Simulation summary

Compound, Space group, Method, Magnetic moment per atom [μB/atom]
KBePO4, R3, r2SCAN meta-GGA, 0.00
KLi2CuMo2O8, P-3, r2SCAN meta-GGA, 0.00
Na7LiGe2O8, P-1, r2SCAN meta-GGA, 0.00
Cs3AgCoO4, C2/m, r2SCAN meta-GGA, 0.00
SbBrCl8, No. 5, r²SCAN+D4, 0.00
CoMoI5, No. 12, r²SCAN+U+rVV10, 0.00
Sc2RhIn8, P4/mmm, r2SCAN meta-GGA, 0.00
CeZr2O6, No. 137, r2SCAN meta-GGA, 0.00